DFT results

* orthorhombic BaCl2 (space group Pnma), (0 0 1) surface plane, t_film = 14.0 Å: PBEsol+D3 (remark: doubtful: it includes the strain energy of another functional's geometry) E_surf 0.42 J/m²
* CaMgSi (space group Pnma): DFT (PBEsol) formation energy from the elements -0.47 eV/atom
* hexagonal HfB2, Al on the B site, doped at 1 in 16, biaxially strained by +1.6% in the (0001) plane: MACE-MPA-0 (machine-learned potential) energy of substitution 3.66 eV
* Sr (space group Im-3m), (110) surface, 6.6 Å film: DFT (PBEsol) (remark: doubtful) average DOS within approximately ±0.2 eV of the Fermi level 1.152 states/eV per atom
* Mg3Cd3Se4S2 (space group Cm): DFT (PBE) directional harmonic mean hole mass ⟨1/mh*⟩⁻¹ 0.427 m0, mixing enthalpy with respect to P3m1 MgCdS2 and P3m1 MgCdSe2 2.412 meV atom⁻¹
* O'3-NaNiO2 (space group C2/m), (1 0 0) surface plane, t_film = 10.0 Å: DFT (PBEsol) mean nearest-neighbor separation 1.970 Å, slab thickness between the outermost nuclei 9.460 Å, shortest nearest-neighbor distance 1.829 Å
* Hf3C2N (space group Immm): SevenNet-0 (machine-learned potential) bulk modulus B 251 GPa
* TiAlO3 (space group R3c), (11-20) surface plane, t_film = 4.9 Å: DFT-LDA E_surf 1.67 J/m²
* ordered Hg0.8Zn0.2Te (space group R3m): PET-OMat-S+D3(BJ) (machine-learned potential) mean atomic volume 33.8 Å3/atom
* molybdenite (MoS2) (space group P63/mmc), P on the S site, doped at 1 in 16, biaxially strained by +1% in the (0001) plane: PBE+D3(BJ) cell length a 3.179 Å, c-axis lattice parameter 11.81 Å, average bond length at the dopant site (3 nearest neighbors) 2.415 Å, volume change per atom -1.817 %
* Cd3SSeTe (space group P3m1), neutral Te vacancy, supercell of 24 atoms: DFT (PBEsol) average displacement of first-nearest-neighbor atoms away from the defect site -0.348 Å, largest host-atom relaxation distance 0.644 Å
* NiAu (space group P4/mmm), (1 1 0) surface plane, t_film = 6.3 Å: PET-OMat-S (machine-learned potential) E_surf 1.40 J/m²